Simulation summary

* wurtzite AlN in P63mc, Pt on Al's site, charge -1, spin 1, about Cs symmetry, nucleus: N with 3 Al at 1.84 to 1.85 Å and 1 Pt at 2.17 Å, 2.17 Å from the atom with the most spin: DD-PBE0 on HSE06 geometries ¹⁴N isotropic hyperfine coupling constant 11.2 MHz, nitrogen-14 anisotropic hyperfine parameter (A∥ − a)/2 4.12 MHz, C_Q(¹⁴N) 2.28 MHz, spin-up minus spin-down electron count in the atom's Voronoi cell 0.178 electrons
* zinc blende boron nitride, defect pair of Si on the B site and a B vacancy, charge +1, spin 3/2, about Cs symmetry, nucleus: N with 3 B at 1.53 Å, with the most spin: r2SCAN on HSE06 geometries (remark: in a test radical the isotropic part was over 25% off the all-electron value) ¹⁴N isotropic hyperfine coupling constant 22.2 MHz, nitrogen-14 anisotropic hyperfine parameter (A∥ − a)/2 12.0 MHz